Ta2AuAl(100) slab [I4/mmm], film thickness 9.7 Å by DFT-r2SCAN -> theoretical E_g 0.00 eV